DFT results

Q: What does HSE06 hybrid DFT give for Si3(BO3)4 in I-43d?
A: The calculated lowest direct bandgap is 7.97 eV, the crystallographic density Dx is 1.96 g/cm³ and the energy relative to the most stable decomposition products is 15 meV atom⁻¹.

Task: estimate the r2SCAN meta-GGA result for Ru₂CsP₂ in I4/mmm, #139.
Answer: formation enthalpy -0.75 eV atom⁻¹

Q: What does r2SCAN meta-GGA give for Lu₃AsSeS in Imm2, #44 (wavelength: 633, thickness: 10)?
A: The a* (+ red, − green) is 30, the b* value is -7, the CIE 1976 a,b chroma is 31, the fraction of incident solar radiation absorbed by a flat surface is 43 %, the luminous transmittance in daylight (10 nm film) is 80 % and the width of the energy window where the principal components of Re ε differ in sign is 0.00 eV.

Task: estimate the Boltzmann equation in r2SCAN+rVV10 result for Y₃NTe₃ in P2₁/c, #14.
Answer: proportion of κL due to wave-like phonon tunnelling at room temperature (Boltzmann equation, r2SCAN) 13.56 %, max/min LTC anisotropy at room temperature (DFT-r2SCAN + BTE) 1.27, lattice thermal conductivity along the least conductive direction at room temperature (BTE, r2SCAN) 1.34 W/(m K), mean relative phonon linewidth at room temperature (BTE, r2SCAN) 1.82 % and mean κ_lat at room temperature obtained by solving the phonon Boltzmann equation with r2SCAN force constants 1.46 W/(m K)